Computed values

Task: estimate the DFT (PBEsol) result for Li₃OsO₄ (C2/m, #12) (remark: not the ground state).
Answer: bulk modulus 70 GPa

Q: What does EAM (force field) give for Co₃AgCu₃ (R3m, #160)?
A: The bulk modulus is 133 GPa.

Task: estimate the DFT (PBEsol) result for Na10CuAgAs4 (P2/m).
Answer: bulk modulus 28 GPa

Q: What does DFT (PBEsol) give for Ba₂AlBiO₆ (Fm3̄m, #225)?
A: The bulk modulus is 141 GPa.

Q: What does DFT (PBEsol) give for ScHfAg₄ (P4/mmm, #123)?
A: The bulk modulus is 121 GPa.

Task: estimate the DFT (PBEsol) result for Li₂RuSnO₆ (Pnn2, #34).
Answer: bulk modulus 98 GPa

Q: What does r2SCAN meta-GGA give for K₄AuCuAsP (Cm, #8)?
A: The bulk modulus is 25 GPa.

Task: estimate the DFT (PBEsol) result for ZrHfPd2 (Cmmm).
Answer: bulk modulus 149 GPa